Calculated properties

HSE06 run on AsIn3Te3 (space group Pmm2) finished: computed minimum vertical gap between the valence and conduction bands = 0.50 eV, theoretical density = 5.52 g cm⁻³, formation energy ΔEcp relative to the most competing phases = 7 meV atom⁻¹
r2SCAN+rVV10 run on α-HgS finished: net magnetization = 0.00 Bohr magnetons per atom
PBEsol run on PaRuPd2 (space group P4/mmm) finished: formation enthalpy = -0.70 eV/atom
HSE06 run on BaMg2SSe2 (space group Cmc21) finished: computed minimum vertical gap between the valence and conduction bands = 3.55 eV
r²SCAN run on B6S12SnSr2 (space group Cc) finished: formation energy ΔEcp relative to the most competing phases = 24 meV atom⁻¹
HSE06 run on Mg3ZnO4 (space group Cmmm) finished: computed minimum vertical gap between the valence and conduction bands = 5.34 eV, theoretical density = 4.47 g cm⁻³, formation energy ΔEcp relative to the most competing phases = 30 meV atom⁻¹
r2SCAN+D4 run on HfTe (hafnium telluride) (space group P4/nmm) finished: formation enthalpy = -0.79 eV/atom
r²SCAN run on Ba2Br2F4O2U (space group I4/mmm) finished: formation enthalpy = -3.46 eV/atom
PBEsol run on SrPd2Cu3 (space group P6/mmm) finished: computed E_gap = 0.00 eV
r2SCAN+rVV10 with independent particles and HSE06's gap, at long wavelengths run on Cl6Mo4S8Zn3 (space group P312) finished: zero-frequency birefringence at the independent-particle level = 0.536, zero-frequency IPA refractive index n(0) = 2.72
r²SCAN run on La3FeN4 (lanthanum iron nitride) (space group Pmmm) finished: formation enthalpy = -1.28 eV/atom
r²SCAN run on BeBrN3 (space group P2/c) finished: ε_inf = 3.08
r²SCAN run on F3Lu2O2Rb (space group Cmmm) finished: computed minimum vertical gap between the valence and conduction bands = 4.41 eV
r2SCAN, for the best-conducting or the mean polarisation run on CY2 electride (remark: above a zero of ε1 at 0.84 eV that is too damped to count) finished: lowest plasmon energy ħω_p (highest-conductivity or averaged polarization) = 8.43 eV
r2SCAN+rVV10, averaged at 300 K run on Ag2I2TeZn (space group P3m1) finished: average effective mass of holes = 0.67 m₀
r2SCAN+rVV10 run on Sr3Pb4Te7 (strontium lead telluride) (space group R3) finished: maximum eigenvalue of the hole effective-mass tensor = 0.68 m₀, energy separation to the next band at the valence band maximum = 0.30 eV, smallest splitting between the lowest and next conduction bands near the conduction band minimum = 0.12 eV, smallest energy separation to the next band among states near the valence band maximum = 0.07 eV, Nv*K* (electrons) = 5.3
r²SCAN run on AgAl2AsSe2 (space group I-4m2), temperature: 300, carriers: holes, doping: 19 finished: hole deformation potential = 2.1 eV, ε∞ (AMSET input) = 6.7
PBEsol run on Hf4N3 (space group R-3m) finished: lowest principal resistivity ρ_min at 300 K (phonon scattering only) = 30.04 μΩ cm, ratio of the resistivity along the least conductive direction to that along the most conductive = 1.52, phonon contribution to the electrical resistivity at 77 K (Ziman formula) = 4.75 μΩ cm, temperature coefficient of resistivity (TCR) due to electron-phonon scattering at 300 K = 0.42 % per K, electron momentum relaxation time at 300 K (Drude model) = 8.2 fs, unscreened plasma energy ħω_p calculated with the PBEsol functional = 3.91 eV
optB86b-vdW run on Ca2BrF2 (space group P4/nmm) finished: computed E_gap = 0.00 eV
r²SCAN run on KTl2ScCl6 (potassium thallium scandium chloride) (space group Fm-3m) finished: formation enthalpy = -1.88 eV/atom
r2SCAN, for the best-conducting or the mean polarisation run on Sc4Zr4Pt7Cu intermetallic (space group P-43m) (remark: above a zero of ε1 at 2.60 eV that is too damped to count) finished: lowest plasmon energy ħω_p (highest-conductivity or averaged polarization) = 12.83 eV
HSE06 run on SrSn2As2 (strontium tin arsenide) (space group R-3m) finished: computed E_gap = 0.00 eV
PBEsol run on FeNiP2 (space group P21/m) finished: cell volume per atom = 11.3 Å³/atom
at 0 K, r2SCAN run on K3TlAl4Te8 (potassium thallium aluminum telluride) (space group Cc) finished: max. clamped EO coefficient rij = 6.35 pm/V, clamped Pockels figure of merit n³r maximised over direction = 81.3 pm/V, maximum clamped n³r/ε (ε along the applied field) = 7.92 pm/V